Crystal & Symmetry & Method & Result \\
\hline
Ca$_{3}$(BO$_{3}$)$_{2}$ & R$\bar{3}$c, No. 167 & r²SCAN & mean on site force constant (Ca) 140 N/m; mean on site force constant (B) 615 N/m; mean on site force constant (O) 300 N/m \\
SrAgScSe$_{2}$S & Cmcm, No. 63 & r²SCAN & mean on site force constant (Ag) 81 N/m; mean on site force constant (Sr) 55 N/m; mean on site force constant (Sc) 78 N/m; mean on site force constant (Se) 90 N/m; mean on site force constant (S) 107 N/m \\
Sb$_{4}$Te$_{3}$Se$_{3}$ & Cm, No. 8 & r²SCAN+rVV10 & mean on site force constant (Sb) 74 N/m; mean on site force constant (Te) 75 N/m; mean on site force constant (Se) 60 N/m \\
CoPtF6 & R-3 & r²SCAN+U & mean on site force constant (Co) 198 N/m; mean on site force constant (Pt) 821 N/m; mean on site force constant (F) 161 N/m \\